DFT results

V_O with added H near the a-HfO<sub>2</sub>/a-InGa<sub>3</sub>Zn<sub>2</sub>O<sub>8</sub> interface, 1.4 Å into the a-InGa<sub>3</sub>Zn<sub>2</sub>O<sub>8</sub> from interface 1 by TASK (remark: one site in one model; shallow levels aren't counted; the passivant doesn't stay bonded at the defect; includes a wider rearrangement of the stack; its depth differs with its charge) -> energetically favored charge state with the Fermi level at the top of the valence band of amorphous InGa<sub>3</sub>Zn<sub>2</sub>O<sub>8</sub> 3 e, stable charge state at the CBM of amorphous InGa<sub>3</sub>Zn<sub>2</sub>O<sub>8</sub> 1 e
an O vacancy near the interface of amorphous Al2O3 on amorphous InGa3Zn2O8, 3.0 Å into the amorphous Al2O3 from interface 1, at a site bonded to 3 Al by TASK (remark: one site in one model; shallow levels aren't counted; a nearby site is lower; a lower state of another sort isn't counted; a lower structure may be missing) -> energetically favored charge state with the Fermi level at the top of the valence band of amorphous InGa<sub>3</sub>Zn<sub>2</sub>O<sub>8</sub> 2 e, stable charge state at the CBM of amorphous InGa<sub>3</sub>Zn<sub>2</sub>O<sub>8</sub> 0.00 e